Calculated properties

compound; case; theory; remark; result
bare silicon (001) surface with a 2×1 reconstruction; "band of the rock of SiH2 bonded to C and Si (mixed with the motion of the slab's own bonds; one mode per cell) at the reacting site after the step SiH3CH3(g) → SiH2CH3* + H* (at the two atoms of one dimer (bare Si and bare Si)), in-plane cell area of 2.4 nm²"; GGA-PBEsol; the product may have lower forms; ν̃_harm 428 cm^-1
amorphous SiO2 with 4.1 OH per nm²; band of the umbrella of CH3 bonded to C (2 modes per cell) at the reacting site after the step O-H* + O-Hf(NEtMe)3* → (O)2Hf(NEtMe)2* + HNEtMe (earlier: Hf(NEtMe)4 binds at O-H and loses NEtMe as HNEtMe), 1.5 nm² cell; GGA-PBEsol; "such values missed their lab check in r2SCAN+rVV10; one small patch, and a learned potential made the glass; the product may have lower forms"; ω_harm (intensity-weighted mean) 1330 cm^-1